Simulation summary

| crystal | space group | system | theory | work function [eV] |
|---|---|---|---|---|
| TiNi₂Al₅(100) surface | #139 | film 3.9 angstroms in thickness | HSE12s | 4.39 |